DFT results

Cd2SSe [Pna21] by r2SCAN+rVV10 -> net spin moment 0.0 μB per atom
NbOTi2 [P21] by r2SCAN+rVV10 -> ρ 6.28 g/cm3, signed distance to the hull of all other phases (positive above) 27 meV/atom, cohesive energy per atom 6.36 eV per atom, total density of states (TDOS) at EF 0.46 per eV per atom